First-principles data

crystal, symmetry, theory, mean atomic volume [Å³/atom]
TiRhPdZn, I-4m2, r2SCAN, 14.2
YZn3Ga, I4mm, r2SCAN, 17.8